Computed values

compound	symmetry	functional	result
GeZnSSe	P-6m2	DFT (r2SCAN)	DOS near EF (about ±0.2 eV) 0.263 states/eV per atom
MnBC	P-6m2	DFT (LDA)	DOS near EF (about ±0.2 eV) 0.390 states/eV per atom; mean Fermi velocity ⟨vF⟩ 4.284 10⁵ m/s; spin polarisation in the vicinity of the Fermi level -30.96 %; max. atomic spin moment ms 3.050 μB